{"compound": "MgCdZn2O4", "space_group": "I-4m2", "system": "(100) surface, 6.6 Å film", "method": "r²SCAN", "ionization energy [eV]": 4.62}
{"compound": "In4N5Sc", "system": "(100) film, ~7 Å thick ({310} of the parent cubic lattice), outermost In replaced by Al", "method": "HSE06", "ionization energy [eV]": 5.37}
{"compound": "BaP2Zr(11-20) surface", "space_group": "#166", "system": "d_slab = 3.9 Å", "method": "vdW-DF-cx", "ionization energy [eV]": 3.62}
{"compound": "Rb2N3I", "space_group": "P4/mbm", "system": "(100) surface, 15.5 Å film", "method": "PBEsol", "ionization energy [eV]": 5.36}
{"compound": "Br6Mg2V", "space_group": "#12", "system": "sheet, 2 ML", "method": "TASK", "ionization energy [eV]": 5.41}
{"compound": "InAl2B2As5", "space_group": "Cm", "system": "(010) surface, 3.8 Å film", "method": "BEEF-vdW", "ionization energy [eV]": 5.58}
{"compound": "Br4Cs2I2Sn(100) surface", "space_group": "#139", "system": "d_slab = 4.0 Å", "method": "GAM", "ionization energy [eV]": 5.99}
{"compound": "Cl2Cs2F4Ti(010) surface", "space_group": "#12", "system": "d_slab = 13.7 Å", "method": "mBEEF", "ionization energy [eV]": 7.74}
{"compound": "barite (BaO4S)", "system": "(100)-oriented surface, d_slab = 8.8 Å", "method": "LDA", "ionization energy [eV]": 6.24}
{"compound": "K2NiO2", "system": "(110) film, thickness: approx. 11 Å", "method": "HSE06", "ionization energy [eV]": 5.08}
{"compound": "As2GaIn(110) surface", "space_group": "#26", "system": "d_slab = 3.6 Å", "method": "optB88-vdW", "ionization energy [eV]": 5.27}
{"compound": "OSr", "system": "(10-11) film, approx. thickness 15 Å, Se instead of the outermost O", "method": "HSE12", "ionization energy [eV]": 7.14}
{"compound": "Ga2STe2", "space_group": "Imm2", "system": "(100) surface, 6.2 Å film", "method": "PBEsol", "ionization energy [eV]": 5.40}
{"compound": "GaNiO3(100) surface", "space_group": "#148", "system": "d_slab = 8.2 Å", "method": "HSE06", "ionization energy [eV]": 8.61}
{"compound": "K2O5S2(010) surface", "space_group": "#11", "system": "d_slab = 6.1 Å", "method": "PBEsol", "ionization energy [eV]": 5.61}
{"compound": "Se3Y2(010) surface", "space_group": "#15", "system": "d_slab = 6.0 Å", "method": "mBEEF", "ionization energy [eV]": 5.70}
{"compound": "KScSe2(11-20) surface", "space_group": "#160", "system": "d_slab = 5.9 Å", "method": "r²SCAN", "ionization energy [eV]": 4.50}
{"compound": "As3Ga2In2Sb(010) surface", "space_group": "#8", "system": "d_slab = 6.3 Å", "method": "PBEsol", "ionization energy [eV]": 4.88}
{"compound": "AsBiIn2(110) surface", "space_group": "#122", "system": "d_slab = 6.9 Å", "method": "r²SCAN", "ionization energy [eV]": 4.64}
{"compound": "Pb5SSe4", "space_group": "I4/m", "system": "(100) surface, 9.6 Å film", "method": "PBEsol", "ionization energy [eV]": 4.57}
{"compound": "BiBrSe", "space_group": "#186", "system": "sheet, 4 ML", "method": "MS2", "remark": "doubtful", "ionization energy [eV]": 6.63}
{"compound": "Hf2S8SnZr", "space_group": "#12", "system": "sheet, 3 ML", "method": "r2SCAN+D3(BJ)-ATM+SOC", "ionization energy [eV]": 6.80}
{"compound": "SnPS3", "space_group": "R-3", "system": "sheet, 2 layers", "method": "r²SCAN", "ionization energy [eV]": 5.88}
{"compound": "Ba2F6Pb(100) surface", "space_group": "#71", "system": "d_slab = 4.3 Å", "method": "HISS", "ionization energy [eV]": 7.53}
{"compound": "Cu3InO2(010) surface", "space_group": "#64", "system": "d_slab = 11.0 Å", "method": "GAM", "ionization energy [eV]": 4.74}
{"compound": "CuLaO3(010) surface", "space_group": "#40", "system": "d_slab = 19.0 Å", "method": "PBEsol", "ionization energy [eV]": 4.74}
{"compound": "Sb2STe2", "space_group": "P2/m", "system": "sheet, 2 layers", "method": "rev-vdW-DF2", "ionization energy [eV]": 5.19}
{"compound": "Ca2MgO3(001) surface", "space_group": "#71", "system": "d_slab = 9.8 Å", "method": "HSE06", "ionization energy [eV]": 4.10}
{"compound": "monoclinic MgO4W(001) surface", "system": "d_slab = 4.9 Å", "method": "PBE0@PBE", "ionization energy [eV]": 9.35}
{"compound": "BaSe3(001) surface", "space_group": "#63", "system": "d_slab = 5.8 Å", "method": "HSE06", "ionization energy [eV]": 5.33}
{"compound": "AgAlSe2(11-20) surface", "space_group": "#156", "system": "d_slab = 7.4 Å", "method": "HSEsol", "ionization energy [eV]": 6.46}
{"compound": "CoPSe", "space_group": "P21/c", "system": "(100) surface, 11.1 Å film", "method": "HISS", "ionization energy [eV]": 5.55}